| compound | space group | system | method | remark | result |
|---|---|---|---|---|---|
| monoclinic Ga3BP2Sb2 | Cm | - | WC | - | density of electronic states g(E) within roughly 0.2 eV on either side of the Fermi level 0.046 states/eV per atom |
| tetragonal Ti3Cr2C2N3 | I4mm | at the lattice parameters of Zr3Cr2C2N3 | GGA-PBEsol | - | density of electronic states g(E) within roughly 0.2 eV on either side of the Fermi level 0.393 states/eV per atom; DOS spin polarization near E_F 32.81 %; maximum spin magnetic moment on a single atom 2.800 μ_B |
| hexagonal HfRhGa | P-62m | - | r²SCAN | doubtful | density of electronic states g(E) within roughly 0.2 eV on either side of the Fermi level 0.564 states/eV per atom |
| MoP2 | Cmc21 | - | GGA-PBEsol | - | density of electronic states g(E) within roughly 0.2 eV on either side of the Fermi level 0.166 states/eV per atom; Hill-averaged shear modulus G_H 135.9 GPa; Young's modulus (Voigt–Reuss–Hill average) 329.5 GPa; structural energy difference relative to the C2/m form -17.77 meV/atom; VRH Poisson's ratio 0.212; longitudinal acoustic velocity (polycrystalline average) 7.818 km/s |
| Ti4NiAg | P4/mmm | -1% biaxial strain in the (110) plane | GGA-PBEsol | - | density of electronic states g(E) within roughly 0.2 eV on either side of the Fermi level 0.663 states/eV per atom; E_strain 1.561 meV/atom; mean in-plane normal stress in the tension-positive convention -1.736 GPa |
| Hg2ZnTe3 | P-3m1 | - | r²SCAN | doubtful | density of electronic states g(E) within roughly 0.2 eV on either side of the Fermi level 0.491 states/eV per atom |
| cubic Co2Si (dicobalt silicide) | Fm-3m | - | LDA (VWN) | - | density of electronic states g(E) within roughly 0.2 eV on either side of the Fermi level 1.535 states/eV per atom; average band velocity magnitude at E_F 2.897 10⁵ m/s; DOS spin polarization near E_F -21.85 %; maximum spin magnetic moment on a single atom 0.166 μ_B |
| B2 cobalt monosilicide | - | +0.8% [001] uniaxial strain | N12 | - | density of electronic states g(E) within roughly 0.2 eV on either side of the Fermi level 0.917 states/eV per atom; average band velocity magnitude at E_F 2.595 10⁵ m/s; DOS spin polarization near E_F -51.30 %; maximum spin magnetic moment on a single atom 0.456 μ_B; E_strain -0.407 meV/atom; uniaxial stress (+ tensile, − compressive) -0.819 GPa |
| monoclinic Ag2Cu3Al5 | Cm | (100)-plane biaxial strain: -2.4%, cell clamped out of plane | r²SCAN | - | density of electronic states g(E) within roughly 0.2 eV on either side of the Fermi level 0.213 states/eV per atom; mean in-plane normal stress in the tension-positive convention -7.244 GPa |
| trigonal MnFe2Co4Ni2 | P3m1 | at the lattice parameters of MnFe2Co4Pd2 | GGA-PBEsol | doubtful | density of electronic states g(E) within roughly 0.2 eV on either side of the Fermi level 1.366 states/eV per atom; DOS spin polarization near E_F -50.20 %; maximum spin magnetic moment on a single atom 2.657 μ_B |
| monoclinic Zn3Sb2 (trizinc diantimonide) | C2/m | - | GGA-PBEsol | - | density of electronic states g(E) within roughly 0.2 eV on either side of the Fermi level 0.043 states/eV per atom |
| tetragonal MgInSnPb | P4mm | - | BLYP | - | density of electronic states g(E) within roughly 0.2 eV on either side of the Fermi level 0.481 states/eV per atom |